DFT results

crystal  space group  system  method  remark  formation energy [eV]
ordered WSe1.5Te0.5  P-6m2, hexagonal  neutral missing W atom (site 3 of 3), 36 atoms per supercell, pure elements as reference  rVV10  doubtful  4.06
IrCuGeS4  Imma, orthorhombic  neutral missing Cu atom, 28 atoms per supercell, pure elements as reference  hybrid DFT (HSE06)  doubtful: it includes the strain energy of another functional's geometry  1.75
ordered Ge0.4Si0.6  Cm, monoclinic  neutral missing Ge atom (site 3 of 4), supercell of 30 atoms, under germanium-rich conditions  DFT-LDA  doubtful: it includes the strain energy of another functional's geometry  3.70
Zn3Al  I4/mmm  neutral Zn vacancy (site 1 of 2), 32-atom cell, Zn-rich  DFT (r2SCAN)  -  0.37
WNbS4  R3m, rhombohedral  neutral Nb on the W site (site 1 of 2), 36 atoms per supercell, pure elements as reference  HSE06+D3(BJ)  doubtful: it includes the strain energy of another functional's geometry  -0.99
CaMg2LaAg4  R-3m  neutral Ag vacancy (14-fold site), 32-atom cell, from the pure elements  hybrid DFT (HSE06)  doubtful: it includes the strain energy of another functional's geometry  0.55
PdRhLaSbAs  P4/nmm, tetragonal  neutral C at an interstitial site, 30 atoms per supercell, pure elements as reference  DFT (PBEsol)  -  2.99
Pd2LaMg10  P-1, triclinic  neutral missing Mg atom (8-fold site), 26 atoms per supercell, pure elements as reference  AM05  doubtful: it includes the strain energy of another functional's geometry  0.94
Hf3TaS7Se  P3m1  neutral Hf vacancy (site 3 of 3), 36-atom cell, from the pure elements  HSE06+D3(BJ)  doubtful: it includes the strain energy of another functional's geometry  8.28
Al3Cu2Ag2  R3m, rhombohedral  neutral missing Al atom (next to 6 Al and 6 Cu), 28 atoms per supercell, pure elements as reference  MS-PBEl  doubtful: it includes the strain energy of another functional's geometry  1.61
Ta7HfC8  P2/m, monoclinic  neutral missing Ta atom (site 2 of 5), 32 atoms per supercell, pure elements as reference  r²SCAN+SOC  doubtful: it includes the strain energy of another functional's geometry  3.99
Bi3Pd12Cr  P4/mmm, tetragonal  neutral missing Pd atom (site 1 of 5), 32 atoms per supercell, pure elements as reference  PET-OMat-S (machine-learned potential)  -  1.68
In2ZnPdPt2Ti3  Amm2, orthorhombic  neutral C at an interstitial site, 27 atoms per supercell, pure elements as reference  DFT (PBEsol)  -  1.40
PbCoO6At  P312, trigonal  neutral F at an interstitial site, 27 atoms per supercell, pure elements as reference  DFT (PBEsol)  -  -0.90
Cu3IrMg4  P4/mmm, tetragonal  neutral Mg on the Cu site (site 3 of 3), 32 atoms per supercell, pure elements as reference  DFT (r2SCAN)  -  0.67
Sc2IrBiO8  Cmmm  neutral F interstitial, 24-atom cell, from the pure elements  BEEF-vdW  not the ground state; doubtful: it includes the strain energy of another functional's geometry  -0.40
MgSrBa2  P4mm, tetragonal  neutral missing Ba atom (13-fold site), 32 atoms per supercell, pure elements as reference  mBEEF  -  1.40
Zr6CN2  P-31m  neutral N vacancy, 27-atom cell, from the pure elements  r²SCAN+D3(BJ)  -  4.56
wurtzite BP  P63mc  neutral B vacancy, 36-atom cell, B-rich  AM05  doubtful: it includes the strain energy of another functional's geometry  3.72
AuPdO2  P6_3/mmc, hexagonal  neutral missing Pd atom, 32 atoms per supercell, pure elements as reference  hybrid DFT (HSE06)  doubtful: it includes the strain energy of another functional's geometry  -0.25
W4Zn3MgO16  P2, monoclinic  neutral missing O atom (site 1 of 8), 24 atoms per supercell, pure elements as reference  DFT (PBEsol)  -  6.02
CoUBa2S6  Fm-3m, cubic  neutral missing Co atom, 40 atoms per supercell, pure elements as reference  PET-OMat-S (machine-learned potential)  -  0.99
SnCdK2S4  C2, monoclinic  neutral K self-interstitial, 32 atoms per supercell, pure elements as reference  BEEF-vdW  doubtful: it includes the strain energy of another functional's geometry  0.35
AuKRbP  Amm2, orthorhombic  neutral K self-interstitial, 32 atoms per supercell, pure elements as reference  DFT (r2SCAN)  doubtful  2.09